{"compound": "In_2 on TiN(111):NH, with NH in all sites of the next N layer", "system": "adsorbed without reacting with the surface", "method": "RPBE", "remark": "the same calculation in r2SCAN+rVV10 missed its lab check; the heaped form may be barely stable, or a saddle; an idealized termination", "relative energy of the upright or heaped isomer with respect to the flat-lying isomer [eV]": 0.37}
{"compound": "germanium interstitial in amorphous SiOCN with 11% hydrogen", "system": "total cell charge 0, mean over cells of the lowest-energy site", "method": "r2SCAN meta-GGA", "remark": "the glass is a bond-switching model", "net atomic charge of Ge from Bader analysis [e]": 0.86, "net spin moment [Bohr magnetons]": 0.0}
{"compound": "MgO", "space_group": "Fm-3m", "system": "Pt on Mg's site, net spin 0 μB at charge +2 and 1 μB at charge +1", "method": "HISS", "remark": "the carrier changes its orbital on the way; such barriers missed their lab check, and real ones can be far lower", "Marcus electron-capture barrier, q = +2 [eV]": 0.92, "E_b,p (classical, CC diagram, q = +1 before capture) [eV]": 0.32, "Marcus barrier height for hole trapping at the defect with charge +1 [eV]": 0.24}
{"compound": "bare Co(0001)", "system": "F atom (bonded to W, and to Co of the surface; F-W 1.99 Å, F-surface Co 2.09 Å; one of 2 alike) of intact adsorbed WF6, coverage 1.19 per nm²", "method": "r²SCAN on r²SCAN+rVV10 geometries", "remark": "partly dissociated, with a bond stretched by over 18%", "ground-state q_Bader(F) [e]": -0.67, "Q_Bader of F (final state, incl. core-hole charge) [e]": -0.03, "core-hole-induced increase in the adsorbate's Bader electron count (overestimates CT)": 0.67}
{"compound": "perovskite-phase BaZrO3 with Ce occupying 1 of the Zr sites in 8 formula units", "system": "sp. gr. R-3, zero applied stress, pseudo-cubic basis with c ≥ b ≥ a", "method": "PBEsol on r²SCAN+rVV10 geometries", "remark": "this method missed its lab check", "optical relative permittivity parallel to a": 5.02, "clamped-ion permittivity along the b axis": 5.02, "c-axis electronic dielectric constant": 5.02}
{"compound": "Al2O3-covered, indium-terminated InP(001)", "system": "O atom (bonded to 2 Al at 1.76 Å and 1 In at 2.15 Å; 4.3 Å from the defect's centre; 1.3 Å into the amorphous Al2O3 from the interface) at an In dangling bond (backed by two P and one O) (charge 0; spin moment 1 μB; 0.4 Å into the InP from the interface) in a stack", "method": "r²SCAN ΔSCF on HSE06 geometries", "remark": "atoms' shifts narrowly missed their lab check; one small model of the interface; the mean of any spin-split line", "O 1s binding energy shift with respect to the same atom without the defect [eV]": 0.04}
{"compound": "the reaction CH3C(O)CHCCCH* + O* → CH2C(O)CHCCCH* + OH* on Rh(100)", "method": "optB88-vdW//rev-vdW-DF2", "remark": "the same calculation in rev-vdW-DF2 missed its lab check", "reaction barrier referenced to the separately adsorbed reactants [eV]": 0.94}
{"compound": "rutile titanium(IV) oxide", "system": "Ru_Ti, charge +3, spin 1/2, about Cs symmetry, nucleus: Ru with 6 O at 1.74 to 2.13 Å, part of the defect and with the most spin", "method": "r²SCAN on HSE06 geometries", "remark": "transition-metal guests' couplings missed their lab check; the orbital term is left out, and may be large", "isotropic hyperfine coupling constant a_iso for ruthenium-101 [MHz]": 66.1, "axial component b of the ¹⁰¹Ru hyperfine tensor (A∥ = A_iso + 2b) [MHz]": 29.0}
{"compound": "La2Si2O7 in non-crystalline form", "system": "reaction Si-O + HBr → Si-Br + H-O of one molecule with one Si-O bond, single typical site: bond length 1.66 Å, Si under attack with 4 O neighbors, departing O with 2 Si neighbors and a bond angle of 118°", "method": "r²SCAN+rVV10", "remark": "a learned potential made the glass; other bonds change too; the highest of 3 saddles; rough, as the saddle's unstable mode wasn't resolved; a higher saddle may lie on the way", "ZPE correction to the TS energy (relative to the gas-phase molecule and the empty glass) [eV]": 0.06}
{"compound": "bare monoclinic HfO2(-111)", "system": "ligand transfer O* + GeF4 → O-GeF3* + F*, which hands F to a top Hf atom (originally bonded to 6 O), 1.31 nm² cell", "method": "r²SCAN+rVV10", "remark": "the saddle covers only a later part of the step", "atomic charge of the reacting Hf atom at the transition state from Bader analysis [e]": 2.77, "atomic charge of the reacting O atom at the transition state from Bader analysis [e]": -1.28, "atomic charge of the reacting Ge atom at the transition state from Bader analysis [e]": 2.65, "atomic charge of the reacting F atom at the transition state from Bader analysis [e]": -0.74}
{"compound": "CH3CHI adsorbed on Ir(111) precovered with 2.9 PF3 per nm²", "system": "1.03 nm² cell", "method": "rev-vdW-DF2", "remark": "an adsorbed state may be short-lived", "net QTAIM charge on the adsorbate [e]": 0.16, "adsorption-induced work function change [eV]": -0.29, "ω_max of the adsorbate (harmonic) [cm^-1]": 3004}
{"compound": "freestanding (0001)-oriented film of wurtzite GaN (P63mc, 7 cation layers thick)", "system": "2 × 2, OH⁻ and H⁺ adsorbed on the positive and negative faces respectively, 3 of each per cell, 1 Y for Ga per 35 Å² cell in the middle layers", "method": "PBEsol on r²SCAN+rVV10 geometries", "remark": "not checked against measurements", "solution energy (taking up rock-salt YN and giving off wurtzite GaN) [eV per Y]": 1.922}